Calculated properties

GGA-PBE gives orthorhombic Cs2Au2I3Cl3 (Fmm2, No. 42) (-1.2% uniaxial strain along [001]) a calculated band gap of 0.96 eV.
GGA-PBE gives spinel ZnIn2O4 (Fd-3m, No. 227) (+2% uniaxial strain along [111]) a volume of 13.4 Å³ per atom.